Computed values

DFT (LDA) predicts that Ru2LaKO6 in P4/mmm has a magnetic moment of 0.00 μ_B/atom.

DFT (LDA) predicts that Ruddlesden-Popper TiEu2O4 has a magnetic moment of 1.97 μ_B/atom.